Computed values

| crystal | case | theory | remark | shortest Cl-Cu distance [Å] | Bader charge of the Cl solute [e] | expansion normal to the boundary, relative to the clean one [Å] |
|---|---|---|---|---|---|---|
| Cl-decorated Σ7(321)/[-111] STGB in fcc-Cu | substituting for Cu, 4.18 solute atoms per nm² | r²SCAN | the solute changed the boundary's structure | 2.31 | -0.61 | 0.51 |